Computed values

Ru(tmm)(CO) adsorbed on Ru(0001), tmm: trimethylenemethane by rev-vdW-DF2 -> adsorbate net charge from Bader charge analysis -0.74 e, ΔWF on adsorption, 1.02 nm² per adsorbate -0.63 eV, wavenumber of the stiffest harmonic adsorbate mode 2985 1/cm
MoH2Cp2 adsorbed on Mo(110) precovered with 6.8 O per nm², 1.75 nm² cell by rev-vdW-DF2 -> adsorbate net charge from Bader charge analysis -1.18 e, ΔWF on adsorption -0.89 eV, wavenumber of the stiffest harmonic adsorbate mode 3174 1/cm